According to PBE, PdNiSi (#216) has a calculated band gap of 0.00 eV.